Computed values

harmonic transition-state theory on RPBE//rev-vdW-DF2 predicts that the reaction (CH3)3CNH2* → CH3C(CH2)(CH3)NH2* + H* on Rh(111) precovered with 2.5 Me-amd per nm² (1.57 nm² cell, Me-amd: N,N'-dimethylacetamidinate) (remark: may be too fast, as any rise to the separated fragments isn't counted; the reactant is unbound in this method, so this means little) has a log10 of the forward rate constant in s⁻¹ at 200 °C of 3.7, a log10 of the forward rate constant in s⁻¹ at 300 °C of 5.2 and a log10 of the forward rate constant in s⁻¹ at 400 °C of 6.3.